Simulation summary

r²SCAN molecular dynamics run on WS2 (tungsten(IV) sulfide), W knock-on, 2H, bonded to 6 S, 150-atom periodic cell, 0 K, lattice optimised with r2SCAN+rVV10, four-index PKA direction [-1 0.5 0.5 0.29], 24° from the closest bond, path 1.0 Å from the S atom lying 2.2 Å ahead finished: maximum displacement of the primary knock-on atom after a recoil of 6.91 eV = 0.87 Å, maximum displacement of the primary knock-on atom after a recoil of 11.9 eV = 1.57 Å, maximum displacement of the primary knock-on atom after a recoil of 14.3 eV = 2.06 Å, maximum displacement of the primary knock-on atom after a recoil of 17.2 eV = 2.62 Å, maximum displacement of the primary knock-on atom after a recoil of 18.8 eV = 2.90 Å, maximum displacement of the primary knock-on atom after a recoil of 20.6 eV = 3.39 Å
r²SCAN molecular dynamics run on cubic AlAs (aluminium arsenide) (space group #216), Al knock-on, 144-atom cell, T = 0 K, struck atom bound to 4 As atoms, initial momentum tilted about 3° from [111] and 3° from the direction of a bonding partner, As atom 2.5 Å forward along the recoil axis at a lateral offset of 0.1 Å finished: maximum displacement of the primary knock-on atom after a recoil of 6.91 eV = 1.51 Å, maximum displacement of the primary knock-on atom after a recoil of 8.29 eV = 1.76 Å, maximum displacement of the primary knock-on atom after a recoil of 9.95 eV = 2.03 Å, maximum displacement of the primary knock-on atom after a recoil of 11.9 eV = 2.29 Å, maximum displacement of the primary knock-on atom after a recoil of 14.3 eV = 2.59 Å, maximum displacement of the primary knock-on atom after a recoil of 17.2 eV = 2.91 Å
r²SCAN molecular dynamics run on Si2N2O (disilicon dinitride oxide), Si knock-on, sinoite structure, axes c < b < a, bonded to 3 N and 1 O, 200-atom cell at 0 K, recoil about 3° off [001] and 12° from pointing at a bonded neighbour, passing 0.2 Å from the Si atom 4.8 Å ahead finished: maximum displacement of the primary knock-on atom after a recoil of 11.9 eV = 0.67 Å, maximum displacement of the primary knock-on atom after a recoil of 17.2 eV = 0.81 Å, maximum displacement of the primary knock-on atom after a recoil of 20.6 eV = 0.91 Å, maximum displacement of the primary knock-on atom after a recoil of 22.6 eV = 0.97 Å, maximum displacement of the primary knock-on atom after a recoil of 24.8 eV = 1.05 Å